{"formula": "Au5 Sc1", "sg": "#123", "xc": "r2SCAN", "formation energy per atom [eV per atom]": -0.42}
{"formula": "Ge2 Pt1", "sg": "#58", "xc": "vdW-DF3-opt2", "formation energy per atom [eV per atom]": -0.34}
{"formula": "Ag3 Cu1", "sg": "#123", "xc": "HSE06", "remark": "doubtful: it includes the strain energy of another functional's geometry", "formation energy per atom [eV per atom]": 0.04}
{"formula": "Ag2In2SeS3", "sg": "Pm", "xc": "LAK", "remark": "doubtful: it includes the strain energy of another functional's geometry", "formation energy per atom [eV per atom]": -0.60}
{"formula": "NbMnGa", "sg": "I4mm", "xc": "PBEsol", "formation energy per atom [eV per atom]": -0.15}
{"formula": "Al4 As4 Cd1 Te1", "sg": "#160", "xc": "PBEsol", "formation energy per atom [eV per atom]": -0.37}
{"formula": "rhombohedral LaNiO3", "xc": "BLYP", "remark": "doubtful: it includes the strain energy of another functional's geometry", "formation energy per atom [eV per atom]": -2.30}
{"formula": "As1 Au2 Cs3 K1 P1", "sg": "#6", "xc": "LDA", "formation energy per atom [eV per atom]": -0.55}
{"formula": "Ce1 Cu1 Se1 Te1", "sg": "#166", "xc": "PBEsol", "formation energy per atom [eV per atom]": -0.92}
{"formula": "Ag4Cd2Si2Se7S", "sg": "Pm", "xc": "LAK", "remark": "doubtful: it includes the strain energy of another functional's geometry", "formation energy per atom [eV per atom]": -0.51}
{"formula": "Br1 Cl1 Mg2 S4 Sb2", "sg": "#8", "xc": "LDA", "formation energy per atom [eV per atom]": -1.11}
{"formula": "Al1 Ga5 P6", "sg": "#21", "xc": "PBEsol", "formation energy per atom [eV per atom]": -0.44}
{"formula": "Ag1 Ba1 Na1 Sn1 Te4", "sg": "#82", "xc": "rev-vdW-DF2", "formation energy per atom [eV per atom]": -0.68}
{"formula": "Pb2 S2 Se1 Zn1", "sg": "#15", "xc": "PBEsol", "formation energy per atom [eV per atom]": -0.49}
{"formula": "Al1 As2 B4 Sb3", "sg": "#44", "xc": "PBEsol", "formation energy per atom [eV per atom]": 0.29}
{"formula": "Hg2SnPbAs4", "sg": "I-42m", "xc": "r2SCAN", "formation energy per atom [eV per atom]": 0.02}